Computed values

1. BaCaHgP2 (space group P1), P1 order with 50% unlike pairs: LDA (remark: doubtful: it includes the strain energy of another functional's geometry) relative energy vs. Cmc21 ordering 100.5 meV per atom